- CaF2 [Fm-3m], interstitial H, charge -1, Oh symmetry, local vibrational mode: the only one, 3-fold degenerate: PBEsol at r²SCAN's lattice harmonic wavenumber 914 cm-1
- N absorbed interstitially just under the (10-10) surface of Ru, N coverage 10.1 atoms/nm² (7 per cell), most weakly bound atom at its most stable subsurface site within 2.15 Å of the surface, the rest staying adsorbed: rev-vdW-DF2 (remark: metastable, as a structure with another adatom moved lies lower) vibrational frequency of N in the fixed host (lowest of three modes) 453 cm⁻¹, vibrational frequency of N in the fixed host (middle of three modes) 499 cm⁻¹, vibrational frequency of N in the fixed host (highest of three modes) 642 cm⁻¹
- gas-phase oxidative addition of PH3 to Ru(dmbd)(CO)2 to give RuH(dmbd)(PH2)(CO)2, dmbd: 2,3-dimethylbutadiene: r²SCAN-D4//ωB97X-D3(BJ) (remark: the same calculation in ωB97M-V missed its lab check on transition metals' reaction enthalpies; a species has a lower, rearranged form) reaction enthalpy at 298 K -60.4 kJ/mol
- t-phase Hf0.75Zr0.25O2 (P42/nmc) with 3.12% Ca (cation-site basis) and 1.56% compensating O vacancies (O-site basis), zero stress, one Hf23Zr8CaO63 special quasirandom structure (SQS): r2SCAN (remark: not checked against measurements) mean optical permittivity 4.76
- h-BN [P63/mmc], C on B's site next to N on B's site, at the measured lattice, charge 0, spin 1/2, about C1 symmetry, nucleus: N with 1 C at 1.28 Å and 1 B at 1.44 Å, 2.21 Å from the atom with the most spin: r²SCAN on HSE06 geometries quadrupole coupling eQVzz/h of ¹⁴N -3.98 MHz, net spin on the atom (in its Voronoi cell) 0.063 electrons
- clean rutile SnO2 (110) surface, ordered monolayer of the carboxylic acid C13H23F3O2 (R-COOH → RCOO* + H*, R = 12,12,12-trifluorododecyl, H* on a surface anion), 2.33 molecules per square nanometre, with 1 in the computational cell: rev-vdW-DF2 (remark: not checked against measurements; sensitive to the slab's thickness) reaction energy per molecule (from the uncoated surface and the gas, negative if favourable) -3.43 eV, reaction energy per area (from the uncoated surface and the gas, negative if favourable) -8.0 eV/nm²
- clean Ta(110), ordered monolayer of the phosphonic acid C10H6F17O3P (R-PO(OH)2 → RPO3* + H2, R = 1H,1H,2H,2H-perfluorodecyl): rev-vdW-DF2 (remark: not checked against measurements; a small difference, which magnifies errors) reaction energy per added molecule (on going from 2.61 to 3.26 per nm², negative if favourable) -5.9 eV, reaction energy per added molecule (on going from 3.26 to 3.72 per nm², negative if favourable) -3.6 eV
- wurtzite AlN, Hf dopant on an Al site adjacent to a Ca dopant on an Al site, charge 0, atom: Ca with 4 N at 2.19 to 2.23 Å, part of the defect: r2SCAN Bader charge of Ca (ground state) 1.39 e
- θ-Al2O3 [C2/m, No. 12], Hf dopant on an Al site adjacent to a F dopant on an O site, charge -1, spin 1/2, on the O site with 3 Al at a mean 1.83 Å and the Al site with 6 O at a mean 1.93 Å, about C1 symmetry, nucleus: Al with 6 O at 1.85 to 1.98 Å, 3.15 Å from the atom with the most spin: r²SCAN on HSE06 geometries quadrupole coupling eQVzz/h of ²⁷Al -1.61 MHz, net spin on the atom (in its Voronoi cell) 0.005 electrons
- threefold-coordinated Ga atom with one dangling bond and three N neighbours, near the interface between SiO2 and the polar faces of Al0.25Ga0.75N, 0.6 Å into the Al0.25Ga0.75N from interface 1, the metal face, (0001), of Al0.25Ga0.75N against SiO2, total charge 0, reaction: among the atoms of Ga• + HF, a step that breaks F-H and forms Al-F and O-H: HSE06 (remark: one path at one site in one model; an end point may not be fully relaxed; the start is hardly a minimum; not checked against measurements) energy of the initial state relative to the neutral dangling bond alone and HF in the gas -0.43 eV
- the aqueous cleavage of the Si-Si bond of Si(SiH3)(OH)2-SiH3 (a cluster model of silicon) by F⁻, 1 further explicit water, etchant at 1 mol/L, associative path: ωB97M-V/SMD//B3LYP-D4 (remark: this method missed its lab check; the change with temperature is unreliable; with so few waters the barrier may be far off) Gibbs energy barrier at 80 °C (largest rise from the reactants or any minimum reached first) 15.9 kJ/mol, log10 of the Eyring rate per bond in s⁻¹ (80 °C, 1 mol/L of etchant) 10.5
- the reaction Mo((CH3)3CN)2Cl2* → Mo(CH3C(CH2)(CH3)N)((CH3)3CN)Cl2* + H* on Mo(110) precovered with 14.3 Al per nm², 1.75 nm² cell: rev-vdW-DF2 (remark: this method missed its lab check on clean surfaces' barriers; the clean surface was searched harder than the layer) energy of the transition state less that on the clean surface, both relative to the gas 3.22 eV